Computed values

HSE06 gives ZrSnSi2Se6 (P-31c, No. 163) a calculated minimum direct energy gap of 1.71 eV.

HSE06 predicts that Ti3Co2Cu2Sb4 (P-4m2, No. 115) has a calculated minimum direct energy gap of 0.65 eV.

HSE06 gives SrMgZn2O4 (Pmn21, No. 31) a calculated minimum direct energy gap of 3.52 eV and a calculated electronic band gap Eg with SOC included of 3.52 eV.

HSE06 predicts that Cs2HgZn2SnTe6 (C2/c, No. 15) has a calculated minimum direct energy gap of 1.11 eV.

HSE06 gives strontium metaborate (Pbcn, No. 60) a calculated minimum direct energy gap of 6.94 eV.

HSE06 predicts that ScSb3O6 (P21, No. 4) has a calculated minimum direct energy gap of 3.44 eV.

HSE06 gives CaAlTiN3 (P21) a calculated minimum direct energy gap of 4.06 eV, a density of 3.34 g/cm3 and a decomposition energy (negative if stable) of 37 meV per atom.

r2SCAN gives BaPbTi2O6 (I4mm, No. 107) a calculated minimum direct energy gap of 2.50 eV.

HSE06 predicts that B3O3N (R32, No. 155) has a calculated minimum direct energy gap of 5.93 eV, a density of 2.25 g/cm3 and a decomposition energy (negative if stable) of 102 meV per atom.

HSE06 gives Na2LaAg(BO3)2 (P21/c, No. 14) a calculated minimum direct energy gap of 4.67 eV and a density of 4.17 g/cm3.

HSE06 predicts that ScRhO3 (R3c, No. 161) has a calculated minimum direct energy gap of 3.10 eV.

HSE06 predicts that rhenium tetrafluoride (I4/mmm, No. 139) has a calculated minimum direct energy gap of 3.03 eV and a calculated electronic band gap Eg with SOC included of 2.97 eV.

HSE06 predicts that zinc blende gallium phosphide has a calculated minimum direct energy gap of 2.72 eV and a density of 4.09 g/cm3. In the lab, GaP (F-43m) shows a smallest direct gap of 2.78 eV (298 K, at zone centre) and a density of 4130 kg/m³ (cubic -43m).

r2SCANh gives MoNO2F5 (P1, No. 1) a calculated minimum direct energy gap of 4.90 eV, a density of 3.00 g/cm3 and a decomposition energy (negative if stable) of 23 meV per atom.

HSE06+D3 predicts that Ag2ZnGeTe4 (Pc, No. 7) has a calculated minimum direct energy gap of 1.18 eV, a density of 6.17 g/cm3 and a decomposition energy (negative if stable) of 24 meV per atom.

HSE06 predicts that Cs2ZnPb (P42/m, No. 84) has a calculated minimum direct energy gap of 0.62 eV, a calculated electronic band gap Eg with SOC included of 0.48 eV, a density of 4.68 g/cm3 and a decomposition energy (negative if stable) of 36 meV per atom.